We ran HSE06 hybrid DFT on Ta on Hf's site in HfZrO4 (Pc) (polar orthorhombic phase, Hf and Zr in alternate (001) planes, charge 0, spin 1/2, about C1 symmetry, nucleus: Hf with 7 O at 2.03 to 2.27 Å, 3.77 Å from the atom with the most spin) (remark: hardly checked against measurements for such a metal; the isotropic part lacks core polarization) and found that its ¹⁷⁷Hf principal hyperfine coupling constant (smallest in magnitude) is 1.68 MHz, its ¹⁷⁷Hf A-tensor eigenvalue of intermediate magnitude is 1.89 MHz and its ¹⁷⁷Hf principal hyperfine coupling constant (largest in magnitude) is 2.82 MHz.
We ran HSE06 hybrid DFT on a pair made of aluminum replacing hafnium and a copper interstitial in monoclinic hafnia (P21/c, #14) (charge -1, spin 1/2, about C1 symmetry, nucleus: Hf with 7 O at 2.07 to 2.26 Å and 1 Cu at 2.71 Å, 2.71 Å from the atom with the most spin) (remark: hardly checked against measurements for such a metal; this charge is never the stable one; the orbital term is left out, and may be large; the isotropic part lacks core polarization) and found that its ¹⁷⁷Hf principal hyperfine coupling constant (smallest in magnitude) is -1.68 MHz, its ¹⁷⁷Hf A-tensor eigenvalue of intermediate magnitude is -3.75 MHz and its ¹⁷⁷Hf principal hyperfine coupling constant (largest in magnitude) is 10.6 MHz.
We ran HSE06 hybrid DFT on a pair made of a silicon-on-hafnium antisite and a hydrogen interstitial in zircon-type hafnium silicate (charge 0, spin 1/2, about C1 symmetry, nucleus: Hf with 8 O at 2.07 to 2.27 Å, 6.97 Å from the atom with the most spin) (remark: this charge is never the stable one; the isotropic part lacks core polarization) and found that its ¹⁷⁷Hf principal hyperfine coupling constant (smallest in magnitude) is 1.83 MHz, its ¹⁷⁷Hf A-tensor eigenvalue of intermediate magnitude is 1.86 MHz and its ¹⁷⁷Hf principal hyperfine coupling constant (largest in magnitude) is 2.20 MHz.